HISS predicts that a (110)-oriented NbRuCu surface in I4mm, No. 107 (6.8 Å film) has a density of states within about 0.2 eV of the Fermi level of 0.490 states/eV per atom. HSE06 hybrid DFT gives Pd_{Ru} in LaRu2Ga2 in I4/mmm, No. 139 (1 in 10) a substitution energy of -1.40 eV. r2SCAN meta-GGA gives RbMgSbBr6 in P312 a formation energy of -1.44 eV per atom. r²SCAN+D3(BJ)-ATM gives O_{i}[0] in Ti2Pt9Ge in P4/mmm, No. 123 (24-atom cell) a density of states within about 0.4 eV of the Fermi level of 0.553 states/eV per atom. DFT (PBEsol) gives Rb2AuCl in R-3m a calculated band gap of 2.67 eV. DFT (PBEsol) predicts that Ag_{Au} in L12 AuCu3 (1 in 8) has a density of states within about 0.4 eV of the Fermi level of 0.297 states/eV per atom. rVV10 predicts that TeI4 in P-1, No. 2 has a lattice constant a of 7.125 Å, a lattice constant b of 7.257 Å and a lattice constant c of 8.472 Å. DFT (PBEsol) gives Mg5Zn3O8 in Pm, No. 6 a mean distance from Zn to its 4 nearest neighbours of 1.982 Å and a mean distance from Mg to its 4 nearest neighbours of 1.973 Å. HSE06 hybrid DFT predicts that a (110)-oriented CoPtCuAl5 surface in P4mm, No. 99 (8.0 Å film) has a calculated band gap of 0.00 eV. DFT (PBEsol) gives a (100)-oriented Ta8Sn surface in I4/mmm, No. 139 (9.8 Å film) a density of states within about 0.2 eV of the Fermi level of 1.122 states/eV per atom. r2SCAN meta-GGA predicts that Mg3Y3RhAgZn in P-6, No. 174 has a density of states within about 0.4 eV of the Fermi level of 0.682 states/eV per atom. HSE06 hybrid DFT gives Au5Sn in R32, No. 155 a formation energy of -0.04 eV per atom. Measurements on it find a formation enthalpy of -34.8 kJ/mol (ζ′, hcp). TM predicts that Y5HfP6 in C2/m, No. 12 (remark: doubtful: it includes the strain energy of another functional's geometry) has a formation energy of -1.64 eV per atom. HSE06 hybrid DFT predicts that a (10-11)-oriented TaW2Mo2 surface in R-3m, No. 166 (11.2 Å film) has a calculated band gap of 0.00 eV. r2SCAN meta-GGA gives Al_{Si} in CdSnSiO5 in C2/c, No. 15 (1 in 4) a lattice constant a of 6.769 Å, a lattice constant b of 8.763 Å, a lattice constant c of 7.338 Å, a mean distance from the doped site to its 4 nearest neighbours of 1.757 Å and a change in volume per atom of 1.169 %. HSE12 predicts that a neutral Zr vacancy in Ra2ZrSnO6 in Fm-3m (40-atom cell) (remark: doubtful) has a calculated widest gap near the Fermi level of 4.795 eV. DFT-LDA gives a (11-20)-oriented PdAuNiSn2 surface in P3m1, No. 156 (8.7 Å film) (remark: doubtful: it includes the strain energy of another functional's geometry) a surface energy of 1.25 J/m². r²SCAN+D3(BJ) predicts that a nanosheet of kermesite (Sb2OS2) (2 layers) has a cleavage energy of 0.42 J/m². PBEsol+DMFT gives D019 MoIr3 a largest lasting moment of a d shell in the paramagnet of 0.091 μB, a largest instantaneous moment of a d shell of 1.757 μB and a mass enhancement of the quasiparticles of 1.033. HSE06 hybrid DFT predicts that Te_{i}[0] in Sn2Ge3Te5 in Cm, No. 8 (40-atom cell) has a calculated widest gap near the Fermi level of 0.334 eV and a calculated gap between filled and empty levels of 0.334 eV. PET-OMat-S (machine-learned potential) predicts that V_{As}[0] (site 2 of 4) in Ga2AlAs2Sb in Pm, No. 6 (24-atom cell, from the pure elements) has a formation energy of 3.32 eV. MACE-MPA-0 (machine-learned potential) predicts that PdPtSi2 in Pmn21, No. 31 has a formation energy of -0.63 eV per atom. r²SCAN+rVV10 predicts that a (0001)-oriented Nb2Co3Zn2 surface in R-3m, No. 166 (12.6 Å film) (remark: doubtful: it includes the strain energy of another functional's geometry) has a surface energy of 1.49 J/m². r²SCAN+SOC predicts that Y2Cu3InGa4 in P-4m2 has a density of states within about 0.4 eV of the Fermi level of 0.339 states/eV per atom. DFT-LDA gives TiMo2S5Se in Cm, No. 8 (remark: doubtful: it includes the strain energy of another functional's geometry) a formation energy of -1.07 eV per atom. r²SCAN+rVV10 gives Cd substituting for Ga (site 3 of 5) in Ga5P4Sb in Cm (1 in 15) a substitution energy of 1.00 eV. PBEsol+DMFT predicts that a (100)-oriented CoAu8 surface in I4/mmm, No. 139 (8.7 Å film) (remark: not the ground state) has a calculated band gap of 0.00 eV. r²SCAN-L predicts that Cd_{Pd} (site 4 of 4) in Pd9ZnBi2 in P4/mmm, No. 123 (5.56% Cd) has a density of states within about 0.4 eV of the Fermi level of 0.397 states/eV per atom. DFT (PBEsol) gives V_{Zr}[0] in ZrWMoN2 in Cc, No. 9 (30-atom cell, from the pure elements) a formation energy of 3.19 eV. r2SCAN meta-GGA predicts that FeTeO3F in P21/c, No. 14 (remark: not the ground state) has a calculated band gap of 1.66 eV. r2SCAN meta-GGA gives a neutral P interstitial in In2Al3P2As3 in C2 (30-atom cell) a net spin moment of the cell of 1 μB and a largest spin moment on one atom of 0.297 μB. HSE06 hybrid DFT gives a (010)-oriented CoPt2Ni3 surface in Cm, No. 8 (5.3 Å film) (remark: doubtful: the cells may differ in a second way, such as a distortion that only some of them made, so their differences needn't come from the stated change) a magnetic moment of 1.04 μB per atom.